Q: What does PBEsol give for Cu$_{2}$CaO$_{4}$ (Pmna)?
A: The Voigt–Reuss–Hill shear modulus is 37.47 GPa, the Hill Young's modulus E$_{H}$ is 98.04 GPa and the VRH Poisson's ratio is 0.308.